Calculated properties

With DFT (PBEsol), we obtain for a neutral silicon vacancy (V_Si) (site 1 of 2) in orthorhombic GeSiO4 (space group Pmmm, no. 47) (36-atom cell) (remark: doubtful: the moment doesn't fit the electron count, so bands are partly filled on this k-mesh) a total spin moment per cell of 3.82 μ_B and a largest on-site spin moment of 0.415 μ_B.

Calculations on phosphorus on the selenium site (P_Se) (next to 3 Ga) in trigonal GaIn3Te2Se2 (space group P3m1, no. 156) (1 in 8) with PBEsol+D3 (remark: doubtful) yield a total spin moment per cell of 0.119 μ_B and a largest on-site spin moment of 0.025 μ_B.

With DFT (PBEsol), we obtain for a neutral phosphorus vacancy (V_P) (site 4 of 5) in monoclinic B6P5As (space group Cm, no. 8) (36-atom cell) (remark: doubtful: the moment doesn't fit the electron count, so bands are partly filled on this k-mesh) a total spin moment per cell of 0.558 μ_B and a largest on-site spin moment of 0.064 μ_B.

With hybrid DFT (HSE06), we obtain for a neutral selenium-on-lead antisite defect (Se_Pb) in clausthalite (lead(II) selenide) (32-atom cell) (remark: doubtful: differences from other cells or methods may come from unequal k-meshes, smearings or other settings) a total spin moment per cell of 2 μ_B and a largest on-site spin moment of 0.855 μ_B.

With DFT (LDA), we obtain for a neutral gallium vacancy (V_Ga) in tetragonal AlGaP2 (space group P-4m2, no. 115) (32-atom cell) (remark: doubtful: the moment doesn't fit the electron count, so bands are partly filled on this k-mesh) a total spin moment per cell of 1.667 μ_B and a largest on-site spin moment of 0.119 μ_B.

With DFT (PBE), we obtain for a neutral lithium vacancy (V_Li) in rhombohedral lithium hexafluoroniobate (space group R-3, no. 148) (32-atom cell) a total spin moment per cell of 1 μ_B and a largest on-site spin moment of 0.087 μ_B.

Calculations on phosphorus on the oxygen site (P_O) in ferroelectric sodium nitrite (1 in 16) with DFT (LDA) yield a total spin moment per cell of 1 μ_B and a largest on-site spin moment of 0.395 μ_B.

Calculations on silver on the mercury site (Ag_Hg) (site 1 of 2) in trigonal Hg2CdSe3 (space group P3m1, no. 156) (1 in 8) with DFT (PBEsol) (remark: doubtful) yield a total spin moment per cell of 0.205 μ_B and a largest on-site spin moment of 0.019 μ_B.